1. vacuum-separated ZrO2 (100) slab containing 6 cation planes and constructed from the non-centrosymmetric orthorhombic structure (space group Pca2_1), polar axis c, 1×2 cell, bare, doped with 2 N for O and 1 O vacancy per 51 Å² cell, dopants in the middle layers: one-shot HSE06 on r²SCAN+rVV10 orbitals and geometries (remark: not checked against measurements; the doped film is only metastable; the k-mesh can miss a band edge) IP (surface with the higher vacuum level) 7.79 eV, ionization energy of the surface with the lower vacuum level 7.63 eV, E_vac − E_CBM at the surface with the higher vacuum level 3.35 eV, depth of the conduction band minimum below the lower of the two surface vacuum levels 3.19 eV, calculated Eg (counting any surface states) 4.44 eV
2. cubic Ni [Fm-3m, #225], hydrogen interstitial at an edge dislocation with Burgers vector b = 1/2⟨110⟩, Burgers vector 1/2⟨110⟩, line along ⟨112⟩, glide plane (111), one defect per 8.7 Å of line: RPBE H nearest-neighbour distance at the dislocation core 1.76 Å, Löwdin Q(H), core site -0.27 e, Hirshfeld magnetic moment of H at the dislocation core 0.01 μB, distance of the lowest-energy site from the dislocation core centre 4.6 Å, excess Voronoi volume of its most stable site in the clean dislocation core 5.3 %
3. monoclinic HfO2, H_i–N_O center, on the O site with 3 Hf neighbours at a mean 2.08 Å, net spin 1 μB at charge +3 and 0 μB at charge +2, in a metastable form at charge +3: DD-r²SCAN (remark: it has rearranged away from the named sites; one charge is never the lowest (negative U); the pair isn't bound at some charges) total mass-weighted distortion ΔQ (+3/+2) 2.71 amu^½ Å, maximum ionic displacement between the +3 and +2 charge states 0.18 Å
4. reaction Mo((CH3)3CN)2(N(CH3)2)2(g) + 6 HCHO(g) → Mo(s) + 4 C2H2(g) + 4 HCN(g) + 6 CO(g) + 15 H2(g): optB88-vdW//rev-vdW-DF2 (remark: this method missed its lab check, putting depositions too far uphill) E_elec(products) − E_elec(reactants) 22.19 eV, ΔrG at 200 °C, pi = 1 bar for every gas 4.24 eV, ΔrG at 300 °C, pi = 1 bar for every gas 1.24 eV, ΔrG at 400 °C, pi = 1 bar for every gas -1.78 eV